Within LAK ΔSCF on r2SCAN geometries, a Ga atom (neighbours O at 1.85, 1.86 and 1.88 Å; H at 1.70 Å; nearest metal Ga at 3.14 Å; 1.7 Å from the defect) at an O vacancy holding one H (charge +1; as H on metal; the missing O was bonded to 2 Ga and 1 Zn; nearest metals Ga at 1.8 Å, Ga at 2.1 Å, Ga at 3.2 Å, Zn at 3.4 Å and Zn at 3.4 Å) in amorphous multicomponent oxide with In, Ga and Zn cations in a mole ratio of 1:1:2 (remark: not checked against measurements; a learned potential made the glass; includes a lasting rearrangement of the glass; without the cell's charged background, about 0.2 eV higher per unit of positive charge) is found to have a core-electron binding energy shift ΔCEBE of Ga 2p from the Ga mean in the defect-free film of 0.60 eV. Within r2SCAN, substitutional Si solute on the Ti site at the (0001) deformation fault (I2) in Ti in No. 194 (remark: not checked against measurements; this method probably overstates the magnetism) is found to have a ΔE_seg (site adjacent to the fault plane, nearest position, negative = segregation favored) of -0.274 eV. Within rev-vdW-DF2, the reaction acac* + H2O2* → Hacac* + OOH* on Ir(111) (Hacac: acetylacetone (enol), acac: acetylacetonate) is found to have a d_TS(O-H), breaking bond of 1.23 Å, a length of the forming O-H bond in the transition state of 1.24 Å, a modulus of the imaginary harmonic frequency of the transition structure on a rigid slab of 858 1/cm, a net Bader charge of the adsorbate at the transition state of -0.68 e and a zero-point vibrational energy correction to the forward reaction barrier of -0.08 eV. Within transition-state theory on r2SCAN+rVV10, the reaction HfCl4 → HfCl3* + Cl* at a full inhibitor layer of ethanol (bound by EtOH → C2H5O* + H*; 5.1 per nm²) on clean TiSi2(001) with the C54 structure (1.57 nm² periodic slab, gas held at 10 Pa) (remark: not checked against measurements; from a constrained structure, not a true saddle; other bonds change too; the inhibitors move aside, over an unknown barrier; the product can fall back, so it assumes a further step that takes 1 s; the slab has a lower form; the top may be a constrained point on the way into the layer; with estimated vibrations) is found to have a lg(r_net / s⁻¹) per site, competing pathways excluded, T = 150 °C of -14.6, a lg(r_net / s⁻¹) per site, competing pathways excluded, T = 250 °C of -14.5 and a lg(r_net / s⁻¹) per site, competing pathways excluded, T = 350 °C of -14.3.